Calculations on the first transition state in the aqueous cleavage of the Ge-Ge bond of Ge(OH)F2-GeH3 (a cluster model of germanium) by water (3 further explicit waters, in pure water, associative path; at this point: Ge-O forms and H transfer) with ωB97M-V/SMD//B3LYP-D4 yield a Wiberg bond index of the Ge–Ge bond to the leaving group of 0.91, a partial charge on the central Ge from IAO population analysis of 1.43 e, an IAO-derived partial atomic charge on the Ge being displaced of 0.27 e and a Ge-O Wiberg bond order (forming bond) of 0.37.